Computed values

Ag4CuIn3 (space group P3m1), ε_biax = -0.8% in the (11-20) plane by PBEsol -> DOS within ~0.2 eV of EF 0.275 states/eV per atom, strain energy 1.001 meV atom⁻¹, half-trace of the in-plane stress tensor (compression negative) -1.061 GPa
Pd2AlPb3 (space group Fmm2) by HSEsol -> DOS within ~0.2 eV of EF 0.333 states/eV per atom
HfTaS2Se2 (space group C2/m), -1.5% biaxial strain in the (100) plane by rev-vdW-DF2 -> DOS within ~0.2 eV of EF 0.343 states/eV per atom, strain energy 5.463 meV atom⁻¹, half-trace of the in-plane stress tensor (compression negative) -2.640 GPa
Ta2Nb3Te4 (space group Cm) by r2SCAN (remark: doubtful: it relaxed to a cell whose proportions differ from the given one's by over 8%) -> DOS within ~0.2 eV of EF 0.332 states/eV per atom
MgFePd6 (space group P4/mmm) by LDA -> DOS within ~0.2 eV of EF 0.911 states/eV per atom, degree of spin polarisation around EF -4.41 %, largest atomic spin magnetic moment 3.047 μB, magnetocrystalline anisotropy K per atom (K > 0 for an easy axis) 0.003 meV atom⁻¹, MCA energy density (+ easy axis, − easy plane) 0.038 MJ/m³, orbital magnetic moment of the most magnetic element 0.084 μB
FeSn8 (space group P-62m) by vdW-DF2 -> DOS within ~0.2 eV of EF 0.866 states/eV per atom
Nb3Au (space group Pm-3n) by r²SCAN-L -> DOS within ~0.2 eV of EF 1.499 states/eV per atom
Pd2Sn3 (space group P63/mmc), -3% biaxial strain in the (10-10) plane by HSE06 -> DOS within ~0.2 eV of EF 0.257 states/eV per atom, strain energy 15.90 meV atom⁻¹, half-trace of the in-plane stress tensor (compression negative) -3.754 GPa
CrCo4Ga3 (space group P4/mmm), 16 GPa by TASK -> DOS within ~0.2 eV of EF 0.499 states/eV per atom, degree of spin polarisation around EF 57.32 %, largest atomic spin magnetic moment 2.022 μB
Mg2PdGaO6 (space group R3) by SG4 -> DOS within ~0.2 eV of EF 0.582 states/eV per atom
PrAgAl3 (space group I4mm), ε_biax = +0.75% in the (100) plane by r2SCAN -> DOS within ~0.2 eV of EF 0.841 states/eV per atom, degree of spin polarisation around EF 59.92 %, largest atomic spin magnetic moment 2.083 μB, strain energy -7.161 meV atom⁻¹, half-trace of the in-plane stress tensor (compression negative) 0.905 GPa
Pt2Al3 (space group P63/mmc), at 9 GPa by r2SCAN -> DOS within ~0.2 eV of EF 0.367 states/eV per atom
SrPt4Sn (space group F-43m) by HSE06 -> DOS within ~0.2 eV of EF 0.445 states/eV per atom
Nb4Cu3Rh (space group Pmmm) by HSE06 -> DOS within ~0.2 eV of EF 0.619 states/eV per atom
TiMo5 (space group Cmmm) by GAM -> DOS within ~0.2 eV of EF 0.474 states/eV per atom
Y3Ni2Ag3 (space group P-62m), +2% biaxial strain in the (0001) plane by HSE06 (remark: doubtful: the average over energy may be far from the value at the Fermi level itself, and can even change the other way) -> DOS within ~0.2 eV of EF 0.574 states/eV per atom